Within a photodiode's simulation (drift-diffusion, with HSE06's gap and AMSET on r²SCAN's bands), WAs2Te2 [P3m1] (wavelength: 630, thickness: 500, diameter: 5, bias: 0, gap: HSE06, bands: semilocal) is found to have a QE (λ = 630 nm) of 100 % and a photocurrent density at saturation of 1614.5 A/cm².

Bi2O3 [Pccn] was studied in HSE, where its computed bandgap energy equals 3.2 eV. In experiments on Bi2O3 (α, monoclinic, P21/c), the band gap is 2.85 eV.